compound	space group	case	functional	calculated G0W0 direct quasiparticle gap [eV]
C2NF3	R3m	gap: G0W0	G0W0@r2SCAN	13.07